| Crystal | Space group | Case | Theory | Remark | Energy relative to the R3m phase [meV/atom] |
|---|---|---|---|---|---|
| rutile WO2 | P42/mnm | - | RPA@r2SCAN | - | 50.63 |
| tin monocarbide | P-6m2 | - | TM | doubtful: it includes the strain energy of another functional's geometry | 741.4 |
| moissanite-6H (carborundum) | - | initial space group P63mc, form 1 | PBEsol | - | -0.21 |
| silver bismuth ditelluride | R-3m | initial space group R-3m | r2SCAN+rVV10 | - | -187.2 |
| rocksalt indium(III) nitride | - | - | r²SCAN | - | 163.9 |
| As1 Hg1 Sb1 | C2/m | - | optB88-vdW | doubtful: it includes the strain energy of another functional's geometry | -15.30 |
| Ni1 Pd1 Si1 Sr1 | P-6m2 | - | HSE06 | doubtful: it includes the strain energy of another functional's geometry | -2.33 |